First-principles data

Formula & Space group & Case & Theory & Remark & Result \\
\hline
the reaction Ta(NH)F3* → TaNF3* + H* on N-terminated ε-TaN(10-11) & - & - & RPBE//rev-vdW-DF2 & - & transition-state energy relative to the adsorbed reactant 1.22 eV \\
single Mo atom on freestanding graphene with a V3 defect & - & - & r2SCAN+rVV10 & not checked against measurements; may not be converged; leaving the opening costs more & activation energy for penetration of the sheet from the site where it lands 0.27 eV \\
zinc-blende InAs & F-43m & Mg on In's site, charge -1, no free-carrier scattering, 1e20 defects/cm³ & HSE06 (partly with r2SCAN force constants) + T-matrix and Boltzmann transport & the same calculation in r2SCAN missed its lab check on dopants that give free carriers; the change in the bonds probably reaches beyond the atoms calculated & κ$_{L}$ (300 K, defect mass perturbation only) 21.8 W/m-K \\
Cu(111) (clean surface) & - & Cl atom (bonded to As, and to Cu of the surface) of intact adsorbed AsCl3, 1.14 nm⁻² coverage & RPBE ΔSCF on r2SCAN+rVV10 geometries & its lab check passed, but had no case like this; at best metastable, as a reacted form is lower & binding energy E$_{b}$ of the chlorine 2p3/2 level with respect to the Fermi energy after calibration to one experimental line 198.38 eV \\
the aqueous equilibrium [Cu(H2O)4]⁺ + C3H3N2⁻ ⇌ [Cu(C3H4N2)(OH)] + 3 H2O & - & ligand, in any protonation state: pyrazole & ωB97M-V/SMD//B3LYP-D4 with no outer waters & this method missed its lab check; the method's mean absolute error on like measurements is 8.1 log units & log₁₀ K$_{bind}$ (25 °C) 18.3; standard reaction Gibbs energy at 25 °C -104.6 kJ/mol \\
aqueous-phase [Si(C$_{2}$O$_{4}$)(OH)$_{3}$]− & - & trigonal bipyramidal, singlet, ligand bound by 2 carboxyl O; ligand, in any protonation state: oxalate & ωB97M-V/SMD//B3LYP-D4 with no outer waters & - & ε$_{HOMO}$ -10.278 eV; lowest virtual orbital energy ε$_{L}$ (possibly a diffuse state) 0.764 eV; Gibbs energy of solvation in a continuum solvent -255.7 kJ/mol; dipole moment relative to the centre of mass 8.38 D \\
amorphous In-Ga oxide (In:Ga = 3:1) & - & In atom (bonded to 6 O; 2.78 Å from the defect) at an O vacancy holding two H (charge +2; as one H on metal and a hydroxyl; the missing O was bonded to 2 In and 2 Ga; nearest metals Ga at 2.0 Å, In at 2.2 Å, Ga at 2.2 Å, In at 2.7 Å and Ga at 3.4 Å) & r2SCAN meta-GGA & such values missed their lab check, which had only other elements; a learned potential made the glass & quadrupole coupling constant C_Q of ¹¹⁵In 238 MHz; EFG asymmetry parameter η 0.27 \\
H$_{2}$S/bixbyite-In$_{2}$O$_{3}$(111) (clean surface) & - & coverage 0.56 per nm², reacted: split into SH (on In) and H (on O), 1 S-H bond opened & rev-vdW-DF2//r2SCAN+rVV10 & not checked against measurements; other products may be lower & reactive adsorption energy from the gas (negative if exothermic) -2.04 eV \\
HfAl & Cmcm & Al on Hf's site paired with one Hf vacancy & RPBE + transition-state theory with r2SCAN vibrations & the same calculation in r2SCAN missed its lab check on diffusion in compounds; its lowest form is Al vacancy plus 2 × Al on Hf's site; a lower path may exist & log10(D$_{defect}$,a / cm² s⁻¹) at 300 °C -17.9 \\
Al & Fm$\bar{3}$m & Sn solute substituting for Al at the edge dislocation with Burgers vector 1/2⟨110⟩, dislocation with b = 1/2⟨110⟩ lying along ⟨112⟩ in the (111) slip plane, defect–image distance 9.8 Å along the line & DFT (PBEsol) & - & shortest interatomic distance to Sn in the bulk crystal 2.92 Å; Löwdin charge of Sn in the bulk 0.14 e \\
TiAl3 & I4/mmm & dissolved In, rich limits set by the pure elements or spontaneous vacancies, ignoring other compounds & optB86b-vdW on r2SCAN geometries & the same calculation in r2SCAN missed its lab check; this route is in doubt & equilibrium activation energy Q for diffusion via Al vacancies in the Ti-rich limit, measured from its lowest-energy site 2.47 eV; equilibrium activation energy for diffusion by the Al vacancy mechanism, relative to its most stable site (Al-rich limit) 3.01 eV \\
shorted capacitor of wurtzite Al0.67Sc0.33N (0001) on Ti-ended TiN(111) and under Ru(0001) & - & 8 cation planes thick, ordered alloy with zigzag chains of the rarer cation, rock-salt TiN and hcp Ru strained to fit the film, abrupt single-domain model, polarized toward the top interface & r2SCAN+rVV10 & not checked against measurements; the bottom electrode is strained by up to 5.6% & polarisation along the film normal at mid-thickness as a proportion of its bulk value 105 % \\